compound; symmetry; functional; average volume per atom [Å³/atom]
NpHCl₆; P1̄, No. 2; r2SCAN+rVV10; 26.1
KBaCoH6; F-43m; DFT (r2SCAN); 13.2
Zr₃Si₂; P4/mbm, No. 127; DFT (r2SCAN); 18.7
Ba₄SbAsI₂; P2/m, No. 10; r2SCAN+rVV10; 43.3